Calculated properties

Formula & Space group & System & Theory & Remark & Result \\
\hline
IrO2 (iridium(IV) oxide) & P42/mnm, No. 136 & rutile structure, uniaxial tensile stress along [110] & GGA-PBEsol & - & true stress σ at a tensile strain of 1% 4.51 GPa; true stress σ at a tensile strain of 2.5% 10.7 GPa; true stress σ at a tensile strain of 5% 19.5 GPa; true stress σ at a tensile strain of 7.5% 26.6 GPa; true stress σ at a tensile strain of 10% 32.1 GPa; true stress σ at a tensile strain of 12.5% 35.8 GPa \\
InAs & F-43m & under a constant hydrostatic pressure of 8 GPa, in tension along [111], other stresses relaxed, stress and strain counted from the hydrostatic state & GGA-PBEsol & - & true stress σ at a tensile strain of 15% 14.6 GPa; true stress σ at a tensile strain of 17.5% 15.9 GPa; true stress σ at a tensile strain of 20% 16.6 GPa; true stress σ at a tensile strain of 21.6% 16.8 GPa; true stress σ at a tensile strain of 22.5% 16.8 GPa; true stress σ at a tensile strain of 23.8% 16.4 GPa \\
BeTe (beryllium telluride) & F-43m, No. 216 & under uniaxial tension along [100], all other stress components relaxed & RPBE & - & true stress σ at a tensile strain of 15% 11.3 GPa; true stress σ at a tensile strain of 17.5% 13.0 GPa; true stress σ at a tensile strain of 20% 14.5 GPa; true stress σ at a tensile strain of 22.5% 15.9 GPa; true stress σ at a tensile strain of 25% 17.2 GPa; true stress σ at a tensile strain of 27.5% 18.4 GPa \\
CdS (cadmium(II) sulfide) & P63mc, No. 186 & wurtzite-type, stretched along [10-10] with transverse and shear stresses relaxed to zero & RPBE & - & true stress σ at a tensile strain of 1% 0.49 GPa; true stress σ at a tensile strain of 2.5% 1.22 GPa; true stress σ at a tensile strain of 5% 2.47 GPa; true stress σ at a tensile strain of 7.5% 3.68 GPa; true stress σ at a tensile strain of 10% 4.81 GPa; true stress σ at a tensile strain of 12.5% 5.80 GPa \\
Mo (molybdenum) & Im-3m, No. 229 & ordered alloy with Rh substituting for 1 of 16 Mo atoms, neutral Mo15Rh supercell, space group Pm-3m, uniaxial tension along [100], transverse stresses relaxed & RPBE & - & true stress σ at a tensile strain of 12.5% 21.1 GPa; true stress σ at a tensile strain of 15% 19.4 GPa \\
ZrN (zirconium(III) nitride) & Fm-3m, No. 225 & relaxed [111] tensile loading at a fixed hydrostatic pressure of 8 GPa, with the pressurized crystal as the stress and strain reference & r²SCAN & past the first instability in r2SCAN & true stress σ at a tensile strain of 22.5% 73.2 GPa; true stress σ at a tensile strain of 25% 79.7 GPa; true stress σ at a tensile strain of 27.5% 85.4 GPa; true stress σ at a tensile strain of 30% 90.6 GPa; true stress σ at a tensile strain of 32.5% 95.2 GPa; true stress σ at a tensile strain of 35% 99.2 GPa \\
Ni (nickel) & Fm-3m, No. 225 & under uniaxial tension along [100], all other stress components relaxed & GGA-PBEsol & - & true stress σ at a tensile strain of 1% 1.93 GPa; true stress σ at a tensile strain of 2.5% 4.96 GPa; true stress σ at a tensile strain of 5% 10.0 GPa; true stress σ at a tensile strain of 7.5% 14.9 GPa; true stress σ at a tensile strain of 10% 19.5 GPa; true stress σ at a tensile strain of 12.5% 23.6 GPa \\
ZrO2 (zirconium oxide) & P42/nmc, No. 137 & tetragonal structure, uniaxial tension along [110], other stresses relaxed & GGA-PBEsol & - & true stress σ at a tensile strain of 1% 4.19 GPa; true stress σ at a tensile strain of 2.5% 10.3 GPa \\
SiO2 & P41212 & α-cristobalite structure, in tension along [100], other stresses relaxed & RPBE & - & true stress σ at a tensile strain of 6.9% 5.62 GPa; true stress σ at a tensile strain of 7.5% 6.61 GPa; true stress σ at a tensile strain of 10% 10.2 GPa; true stress σ at a tensile strain of 12.5% 13.9 GPa; true stress σ at a tensile strain of 15% 17.5 GPa; true stress σ at a tensile strain of 17.5% 21.2 GPa \\
RuSi & Pm-3m & under a constant hydrostatic pressure of 8 GPa, in tension along [100], other stresses relaxed, stress and strain counted from the hydrostatic state & GGA-PBEsol & past the first instability in r2SCAN & true stress σ at a tensile strain of 10% 29.9 GPa; true stress σ at a tensile strain of 12.5% 29.0 GPa \\
ZnCu & Pm-3m, No. 221 & under uniaxial tension along [100], all other stress components relaxed & r²SCAN & so low a stress is rough, and there may be a later peak & true stress σ at a tensile strain of 7.5% 0.42 GPa \\
RhSi (rhodium monosilicide) & P213, No. 198 & B20 structure, uniaxial tension along [110] & GGA-PBEsol & - & true stress σ at a tensile strain of 12.5% 17.5 GPa; true stress σ at a tensile strain of 12.8% 17.0 GPa; true stress σ at a tensile strain of 13.1% 16.3 GPa; true stress σ at a tensile strain of 13.8% 13.8 GPa \\